Simulation summary

[PBEsol] Al₅Ta [Cm, #8]: density of states within about 0.2 eV of the Fermi level = 0.370 states/eV per atom, Drude plasma energy (mean over directions) = 5.676 eV, resistivity times mean free path, ρλ (mean over directions) = 11.99 10⁻¹⁶ Ω m²
[WC] Au₂Nb [Immm, #71]: density of states within about 0.2 eV of the Fermi level = 0.579 states/eV per atom, mean Fermi velocity = 3.815 10⁵ m/s
[r2SCAN] InTi₂Sb₃ [P-4m2, #115]: density of states within about 0.2 eV of the Fermi level = 0.519 states/eV per atom, Drude plasma energy (mean over directions) = 3.370 eV, Drude plasma energy (in the basal plane) = 3.918 eV, Drude plasma energy (along c) = 1.838 eV, resistivity times mean free path, ρλ (mean over directions) = 20.79 10⁻¹⁶ Ω m², resistivity times mean free path, ρλ (in the basal plane) = 15.51 10⁻¹⁶ Ω m²
[SCAN+rVV10] CoZn₃N [P4/mmm, #123], +1% uniaxial strain along [001]: density of states within about 0.2 eV of the Fermi level = 0.261 states/eV per atom, spin polarisation near the Fermi level = -17.61 %, largest spin moment on one atom = 0.863 μB, energy relative to the unstrained cell = 1.088 meV/atom, uniaxial stress, positive in tension = 2.808 GPa
[LDA (VWN)] VHfS₂Te₂ [P-6m2, #187]: density of states within about 0.2 eV of the Fermi level = 0.565 states/eV per atom, spin polarisation near the Fermi level = 9.38 %, largest spin moment on one atom = 0.715 μB
[r2SCAN] CrTa₃ [P4/mmm, #123]: density of states within about 0.2 eV of the Fermi level = 1.202 states/eV per atom, mean Fermi velocity = 4.296 10⁵ m/s
[LDA (VWN)] PtNi2Ga [I-4m2]: density of states within about 0.2 eV of the Fermi level = 1.258 states/eV per atom, mean Fermi velocity = 2.177 10⁵ m/s, largest spin moment on one atom = 0.000 μB
[optB86b-vdW] Sn₂HgNiY [I-4m2, #119]: density of states within about 0.2 eV of the Fermi level = 0.352 states/eV per atom
[LDA] Al₃CuRu₂ [P4/mmm, #123]: density of states within about 0.2 eV of the Fermi level = 0.348 states/eV per atom
[r2SCAN] ScHgZnAl [F-43m], on the lattice of ScAgZnAl: density of states within about 0.2 eV of the Fermi level = 0.262 states/eV per atom, mean Fermi velocity = 5.036 10⁵ m/s
[optB88-vdW] Cu₃Rh₂Ba [P6/mmm, #191], on the lattice of BaRh2Zn3: density of states within about 0.2 eV of the Fermi level = 1.010 states/eV per atom
[r²SCAN+SOC] In4NAs2P [R3m]: density of states within about 0.2 eV of the Fermi level = 0.082 states/eV per atom
[HSE06] delafossite CoPtO₂, +4.5% shear strain between [1-100] and [11-20]: density of states within about 0.2 eV of the Fermi level = 0.064 states/eV per atom, energy relative to the unstrained cell = 4.275 meV/atom, shear stress = 4.107 GPa
[optB88-vdW] Ru₂LaSiAs [I4mm, #107], +1% biaxial strain in the (001) plane, other dimensions held: density of states within about 0.2 eV of the Fermi level = 0.436 states/eV per atom, energy relative to the unstrained cell = 3.930 meV/atom, mean in-plane stress, positive in tension = 3.321 GPa
[r²SCAN+D3(BJ)] PtTiSe₃Te [P3m1, #156]: density of states within about 0.2 eV of the Fermi level = 0.374 states/eV per atom
[SCAN] Pt₂RuNb [P4/mmm, #123]: density of states within about 0.2 eV of the Fermi level = 0.553 states/eV per atom, mean Fermi velocity = 4.380 10⁵ m/s
[GFN1-xTB (tight binding)] InB4P5 [Imm2] (remark: doubtful: it relaxed to a cell whose proportions differ from the given one's by over 8%): density of states within about 0.2 eV of the Fermi level = 0.251 states/eV per atom
[r2SCAN] Al₂Hg₂MgBa [P-3m1, #164]: density of states within about 0.2 eV of the Fermi level = 0.413 states/eV per atom
[LDA] rock-salt TiN [Fm-3m]: density of states within about 0.2 eV of the Fermi level = 0.416 states/eV per atom, mean Fermi velocity = 7.093 10⁵ m/s
[PBEsol] In₄TaHf [P4/mmm, #123]: density of states within about 0.2 eV of the Fermi level = 0.450 states/eV per atom, shear modulus (Hill average) = 35.56 GPa, Young's modulus (Hill average) = 94.77 GPa, elastic constant C11 = 121.4 GPa, elastic constant C12 = 94.98 GPa, elastic constant C13 = 53.66 GPa
[HSE06] cubic perovskite BaMoO3 [Pm-3m], -1% uniaxial strain along [001]: density of states within about 0.2 eV of the Fermi level = 0.319 states/eV per atom, energy relative to the unstrained cell = 0.433 meV/atom, uniaxial stress, positive in tension = -1.267 GPa
[WC] PdV₂ [Fd-3m, #227]: density of states within about 0.2 eV of the Fermi level = 1.125 states/eV per atom
[rVV10] PtCuCaSi₂ [I-4m2, #119], -1.2% biaxial strain in the (001) plane: density of states within about 0.2 eV of the Fermi level = 0.473 states/eV per atom, energy relative to the unstrained cell = 2.280 meV/atom, mean in-plane stress, positive in tension = -1.725 GPa
[HSE12s] Al₂AgBa [R-3m, #166]: density of states within about 0.2 eV of the Fermi level = 0.668 states/eV per atom, mean Fermi velocity = 4.617 10⁵ m/s